Computed values

- monoclinic VAlO4 [P2/c, monoclinic]: PBEsol calculated widest gap near the Fermi level 1.532 eV, calculated gap between filled and empty levels 1.532 eV
- hexagonal perovskite Ta4Ba5O15, phosphorus-for-oxygen substitution (site 1 of 3), sublattice concentration 1/15: PBEsol (remark: doubtful) net spin moment of the cell 0.125 μB, largest spin moment on one atom 0.058 μB
- tetragonal FeMnYGe2 [I-4m2, tetragonal], (100) surface, 3.9 Å thick: HSE06 work function 4.20 eV
- Al2B4N5As [Cm], neutral N vacancy (site 1 of 5), 24-atom cell, from the pure elements: PBEsol defect formation energy 3.67 eV